| crystal | system | method | EA [eV] |
|---|---|---|---|
| CrPS<sub>4</sub> | 2D sheet | LDA | 5.32 |
| CuTe<sub>2</sub>Cl | 2D sheet, +2.4% biaxial strain in its plane | HSE06+D3(BJ) | 4.01 |
| BN | sheet | r²SCAN+SOC | 0.80 |
| WMoS<sub>4</sub> (tungsten molybdenum sulfide) | 2D sheet, +4% biaxial strain in its plane | HSE06@PBE | 4.37 |
| PbTiO3 | sheet | HSE06 | 1.40 |
| CdSnBr<sub>6</sub> (cadmium tin bromide) | 2D sheet, on the lattice of ZnSnBr6 | r2SCAN | 5.09 |
| PbSeO3 | sheet | TPSS | 5.12 |
| Sc<sub>2</sub>SSe<sub>2</sub> | 2D sheet | r2SCAN | 5.11 |